DD-PBE0 run on an O vacancy holding one H in amorphous InGaZnO4 of low density (5.53 g/cm³) (remark: a learned potential made the glass; not checked against measurements; leaves out levels buried in the valence band; some of its traps are shallow in r2SCAN, and may ionise in a larger cell) finished: standard deviation among sites of the filled Kohn-Sham defect level, charge state -1 = 0.43 eV
DFT-HSE06 run on amorphous indium gallium zinc oxide (In:Ga:Zn = 2:1:1 in atomic ratio) with interstitial hydrogen (remark: a learned potential made the glass; not checked against measurements; leaves out levels buried in the valence band; some of its traps are shallow in r2SCAN, and may ionise in a larger cell) finished: standard deviation over sites of the filled Kohn-Sham defect level (charge -1, as a hydroxyl beside two trapped electrons) = 0.43 eV
DFT-r2SCAN run on H_O (one H on an O site) in amorphous In-Ga-Zn oxide with In:Ga:Zn = 1:4:1 (remark: a learned potential made the glass; not checked against measurements; leaves out levels buried in the valence band; some of its traps are shallow in r2SCAN, and may ionise in a larger cell) finished: standard deviation among sites of the filled Kohn-Sham defect level, charge state -1 = 0.39 eV
DD-PBE0 run on V_O in amorphous Ga-Zn-O (Ga:Zn = 1:1 at. ratio) (remark: a learned potential made the glass; may be too deep; leaves out levels buried in the valence band) finished: standard deviation among sites of the filled Kohn-Sham defect level, charge state 0 = 0.37 eV